Calculated properties

1. adsorbate-free Cu(111), Sn atom (bonded to 4 O, and to Cu of the surface) of intact adsorbed Sn(OMe)4, areal coverage of 1.14 per square nanometer: RPBE ΔSCF on r²SCAN+rVV10 geometries (remark: its lab check passed, but had no case like this; partly dissociated, with a bond stretched by over 18%; its calibration, in a metal, may not carry over) E_B(Sn 3d5/2) (E_F = 0, calibrated to one experimental line) 485.41 eV
2. hydroxylated (0001) surface of α-Al₂O₃ with a bridging OH density of 15.3 nm⁻², Sn atom (bonded to 2 Cl, and to O of the surface) of intact adsorbed SnCl2, areal coverage of 0.73 per square nanometer: r²SCAN ΔSCF on r²SCAN+rVV10 geometries (remark: its lab check passed, but had no case like this; its calibration, in a metal, may not carry over) Sn 3d5/2 binding energy (referenced to the vacuum level of the adsorbate-free surface, calibrated to one measured line) 490.88 eV
3. amorphous InGaZnO₄ surface at a coverage of 6.9 OH per nm², Sn atom (in C2H7OSn; bonded to O and 2 C, and to O of the surface) of the adsorbed product of the step O-SnMe3* + H2O → O-SnMe2(OH)* + CH4 (earlier: SnMe4 binds at O-H and loses Me as CH4), areal coverage of 0.86 per square nanometer: r²SCAN ΔSCF on r²SCAN+rVV10 geometries (remark: its lab check passed, but had no case like this; one small patch, and a learned potential made the glass; the surface is metastable, as it has a lower form; its calibration, in a metal, may not carry over; the product may have lower forms) Sn 3d5/2 binding energy (referenced to the vacuum level of the adsorbate-free surface, calibrated to one measured line) 491.83 eV